Simulation summary

DD-r2SCANH predicts that monoclinic strontium metavanadate (SrV₂O₆) (#12) (at 2 GPa) has a calculated band gap of 4.5 eV. vdW-DF3-opt2 predicts that HfZr2MoN4 (P-6m2) has a density of electronic states g(E) within roughly 0.2 eV on either side of the Fermi level of 0.517 states/eV per atom. r²SCAN gives trigonal Ga₂AlAsSb₂ (#156) (+0.75% uniaxial strain along [0001]) a min. optical phonon freq. at Γ (imag. as negative) of 47.85 cm⁻¹. GW (G0W0@r2SCAN) predicts that monoclinic SbNO (#9) has a calculated band gap of 3.0 eV. PET-OMat-S (machine-learned potential) predicts that rhombohedral ordered CdS₀.₄Se₀.₆ (#160) (+0.5% biaxial strain in the (0001) plane) has a volume of 29 Å3/atom. LDA predicts that orthorhombic Sr₂IrRuFe₂Si₄ (#21) (remark: doubtful: it includes the strain energy of another functional's geometry) has a formation energy from the elements of -0.6 eV atom⁻¹. LDA predicts that orthorhombic tantalum pentoxide (Ta₂O₅) (#65) (+2% biaxial strain in the (001) plane) has an energy difference ΔE with respect to the unstrained lattice of 19.80 meV per atom and an avg. in-plane stress (+ = tension) of 11.18 GPa. vdW-DF3-opt1 predicts that tetragonal Ca₂IrGaN (#123) has a volume of 19 Å3/atom. PBEsol predicts that orthorhombic Li₃ClI₂ (#44) has a directionally averaged hole effective mass (harmonic mean) of 1.050 m_0, a G_VRH of 5.90 GPa, a Hill Young's modulus E_H of 16.00 GPa, a ν (Hill average) of 0.356 and a polycrystalline longitudinal sound velocity of 2.904 km/s. MACE-MPA-0 (machine-learned potential) gives hexagonal Mg₃RuNi₂In₃ (#189) a volume of 18 Å3/atom. r²SCAN gives monoclinic PtAg₂Cu₃ (#10) a min. optical phonon freq. at Γ (imag. as negative) of 54.34 cm⁻¹. PBEsol+DMFT predicts that hexagonal zinc metatitanate has a largest persistent d-electron local moment in the paramagnet of 0.051 μ_B and a largest unscreened (instantaneous) d-shell local moment of 1.172 μ_B. r²SCAN predicts that orthorhombic Ge₂SiN₄ (#74) (-2.25% biaxial strain in the (001) plane) has an energy difference ΔE with respect to the unstrained lattice of 15.02 meV per atom and an avg. in-plane stress (+ = tension) of -11.88 GPa. MS-PBEl predicts that tetragonal ZrIn₃ (#139) (+2.4% biaxial strain in the (001) plane) has a density of electronic states g(E) within roughly 0.2 eV on either side of the Fermi level of 0.414 states/eV per atom, an average band velocity magnitude at E_F of 5.747 10⁵ m/s, an energy difference ΔE with respect to the unstrained lattice of 14.13 meV per atom and an avg. in-plane stress (+ = tension) of 4.029 GPa. PET-MAD-S 1.6 (machine-learned potential) predicts that cubic tin dioxide (#205) (+1% uniaxial strain along [111], other dimensions held) has an energy difference ΔE with respect to the unstrained lattice of 1.310 meV per atom and a tension-positive uniaxial stress of 3.779 GPa. HSE06 predicts that rhombohedral Ti₂GaP (#166) has a formation energy from the elements of -0.8 eV atom⁻¹.